Simulation summary

Q: What does DFT-r2SCAN give for an O atom (bonded to 2 In and 1 Ga; 2.99 Å from the defect) at interstitial H (charge -1; as H on metal; nearest metals Ga at 1.8 Å, Zn at 1.9 Å, In at 2.0 Å, Ga at 3.3 Å and Zn at 3.7 Å) in a-InGaZnO (In:Ga:Zn = 2:2:1) (remark: not checked against measurements; a learned potential made the glass; usually not the lowest form at this charge; without the cell's charged background, about 0.2 eV higher per unit of positive charge; with the core hole its sign may differ)?
A: The initial-state O 1s binding-energy shift (relative to its element's mean in the defect-free film) is -0.62 eV and the initial-state O 1s binding-energy shift (relative to the same atom without the defect) is -0.10 eV.